Calculations on an In atom (bonded to 5 O; 3.45 Å from the defect) at an O vacancy holding one H (charge +1; as H on metal; the missing O was bonded to 1 In, 2 Ga and 1 Zn; nearest metals Zn at 1.9 Å, In at 2.0 Å, Ga at 2.4 Å, Ga at 2.9 Å and Ga at 3.2 Å) in non-crystalline In–Ga–Zn oxide with [In]:[Ga]:[Zn] = 1:2:1 with r²SCAN (remark: not checked against measurements; a learned potential made the glass; includes a lasting rearrangement of the glass; without the cell's charged background, about 0.2 eV higher per unit of positive charge; with the core hole its sign may differ) yield an initial-state In 1s binding-energy shift (relative to its element's mean in the defect-free film) of 0.06 eV and an initial-state In 1s binding-energy shift (relative to the same atom without the defect) of 0.12 eV.
With r²SCAN, we obtain for an O atom (bonded to 1 In, 1 Ga and 1 Zn at 1.86 to 2.16 Å) in amorphous In-Ga-Zn oxide (In:Ga:Zn = 1:3:2) (defect-free, quenched sample 3) (remark: such values missed their lab check; a learned potential made the glass) a quadrupole coupling C_Q of ¹⁷O of 5.26 MHz and a field-gradient asymmetry η of 0.24.
Calculations on CH2N* → HCN* + H* on Si-terminated HfSi(210) (b < c < a) with rev-vdW-DF2 yield a C-H distance in the transition state (breaking bond) of 1.55 Å, a magnitude of the transition state's imaginary frequency (rigid slab) of 612 cm-1, a net Bader charge on the adsorbate in the transition state of -1.22 e and a zero-point correction to the forward barrier of -0.18 eV.
With rev-vdW-DF2//r2SCAN+rVV10, we obtain for the reaction [C4H10N]* + HfCp(NMe2)3 → NMe2* + [C4H10N]Hf(C5H5)(NMe2)2 (HfCp(NMe2)3 = (cyclopentadienyl)tris(dimethylamido)hafnium) at a full inhibitor layer of butylamine (bound by BuNH2 + OH* → C4H10N* + H2O; 4.2 per nm²), less one molecule per cell, on a-HfO2 slab with 6.7 surface OH per nm² (1.19 nm² cell) (remark: not checked against measurements; in the adsorbed product the ligand only bridges to the surface; one patch of a glass that a learned potential made) a reaction energy (from the separated reactants to the adsorbed products) of 0.42 eV.
Calculations on the band of the O-H stretch of weakly hydrogen-bonded OH bonded to Si (2 modes per cell) at the reacting site before the step O-H* + SiPh(OMe)3 → O-SiPh(OMe)2* + MeOH on α-cristobalite SiO2(101) with 4.9 single silanols per nm² (1.6 nm² cell) with rev-vdW-DF2 (remark: such values missed their lab check in r2SCAN+rVV10) yield a harmonic wavenumber (intensity-weighted mean) of 3539 cm-1.
Calculations on the reaction [C4H7O]* + HfCp(NMe2)3 → NMe2* + [C4H7O]Hf(C5H5)(NMe2)2* (HfCp(NMe2)3 = (cyclopentadienyl)tris(dimethylamido)hafnium) at a full inhibitor layer of butanal (bound by butanal → C4H7O* + ½ H2; 3.8 per nm²) on bare Ru(0001) (1.57 nm² cell) with r2SCAN+rVV10 (remark: an unconfirmed saddle) yield a reacting Hf-O distance at the transition state of 2.86 Å, a reacting Hf-N distance at the transition state of 2.43 Å and a reacting N-Ru distance at the transition state of 2.47 Å.
Calculations on the gas-phase ion-pair formation e⁻ + Ru(acac)2(CO) → Ru(acac)(CO)⁺ + acac⁻ + e⁻ (acac: acetylacetonato) with B2GP-PLYP-D3(BJ)//ωB97X-D3(BJ) (remark: not checked against measurements) yield a thermochemical threshold energy at 0 K of 8.39 eV.
Calculations on the reaction HI(g) → I(surface) + 1/2 H2(g) on initially bare NiSi(010), in the setting Pnma, whose b is the shortest axis, after adsorbing 10.6 I per nm² (1.13 nm² cell) with RPBE//r2SCAN+rVV10 (remark: not checked against measurements; a rebuilt layer, which a real surface needn't reach; the starting surface has a lower form) yield a mean reaction energy (from zero up to this coverage) of -0.45 eV.
With rev-vdW-DF2//r2SCAN+rVV10, we obtain for the etch step *W + *OH + HCl(g) → *W-Cl + H2O(g) (HCl turning OH into H2O; once the site has reacted with 1 HCl) on W(110), with half a layer of O in threefold hollows (2×1) (1.13 nm² cell) (remark: not checked against measurements; a better way to the gas may need less) a desorption energy of the gaseous product of 0.59 eV.
With scalar-relativistic r2SCAN, we obtain for an isolated pair of neutral Si and Re atoms (lowest electronic state found, classical scattering by the repulsive part of the potential, Si striking Re at rest, by laboratory energy) (remark: not checked against measurements) a nuclear stopping cross section (at 115 eV) of 103 eV Å², a nuclear stopping cross section (at 345 eV) of 190 eV Å², a nuclear stopping cross section (at 1151 eV) of 331 eV Å² and a nuclear stopping cross section (at 3452 eV) of 505 eV Å².
Calculations on the gas-phase dissociation SiMeF → SiF + CH3 with r2SCAN-D4//ωB97X-D3(BJ) (remark: not checked against measurements) yield a bond dissociation energy at 0 K of 2.99 eV.
Calculations on a C-on-Al substitution in ordered In0.75Al0.25As (#215) (an ordered alloy) with r2SCAN+rVV10 yield a distance from the C atom to its nearest neighbour, As (charge 0) of 2.12 Å and a displacement of the C atom from the lattice site (charge 0) of 0.01 Å.
With r2SCAN-D4//ωB97X-D3(BJ), we obtain for Cl atom loss from gaseous Sn(SiCl3)Cl3 to form Sn(SiCl3)Cl2 (remark: not checked against measurements) a bond dissociation energy at 0 K of 3.55 eV.
With LAK on r2SCAN geometries, we obtain for an H atom (neighbours Ga at 1.58 Å (which has 3 O), In at 2.29 Å (5 O); nearest O at 2.75 and 2.84 Å) at an O vacancy holding one H (charge 0; as H on metal; the missing O was bonded to 2 In and 1 Ga; nearest metals Ga at 1.8 Å, In at 2.3 Å, In at 2.6 Å, In at 3.7 Å and In at 3.7 Å) in amorphous In-Ga mixed oxide with a molar In-to-Ga ratio of 1:1 (remark: not checked against measurements; a learned potential made the glass; it may ionize in a larger cell; this form is never the stable one in HSE06) an isotropic ¹H hyperfine coupling of 15.7 MHz, a principal ¹H hyperfine value (smallest in size) of 11.1 MHz, a principal ¹H hyperfine value (middle in size) of 11.3 MHz and a principal ¹H hyperfine value (largest in size) of 24.8 MHz.
Calculations on m-phase ZrO2 (P21/c) with a silicon content of 6.25% of all cations (clamped to the polar phase's (111) plane at -1% biaxial strain, in its own lowest orientation, one quasi-random Zr30Si2O64 cell) with r2SCAN+rVV10 (remark: not checked against measurements; the monoclinic phase is strongly distorted) yield a shortest edge of the pseudocubic cell of 5.045 Å, a middle edge of the pseudocubic cell of 5.203 Å and a longest edge of the pseudocubic cell of 5.396 Å.
Calculations on an O atom (neighbours Ga at 1.85 Å (which has 4 O), Ga at 1.86 Å (4 O), Zn at 2.00 Å (4 O); 2.83 Å from the defect) at an O vacancy (charge +2; the missing O was bonded to 1 In and 2 Ga; nearest metals In at 2.1 Å, Ga at 2.6 Å, Ga at 2.7 Å, Ga at 2.8 Å and Zn at 3.0 Å) in amorphous InGaZnO4 (1 eV broadening, energy scale calibrated to ZnO's measured peak) with LAK with a full core hole on r2SCAN geometries (remark: not checked against measurements; a learned potential made the glass; includes a lasting rearrangement of the glass) yield a peak cross-section of the O K-edge absorption (1st of 3 peaks) of 1.11 Mb, a peak cross-section of the O K-edge absorption (2nd of 3 peaks) of 0.53 Mb and a peak cross-section of the O K-edge absorption (3rd of 3 peaks) of 0.36 Mb.